Simulation summary

| Compound | Space group | Functional | Remark | Top optical phonon [cm-1] |
|---|---|---|---|---|
| tetragonal intermetallic MgZr₆Al | P4/mmm | DFT-PBEsol | without LO-TO splitting | 266 |